Simulation summary

At the r2SCAN with spin-orbit coupling in second variation level, ScCo2Sn (space group Fm-3m) shows an orbital moment m_L of the most magnetic atom calculated with r²SCAN of 0.053 μB. According to r2SCAN with spin-orbit coupling in second variation, Ir2MnAl (space group P4/mmm) has an orbital moment m_L of the most magnetic atom calculated with r²SCAN of 0.050 μB.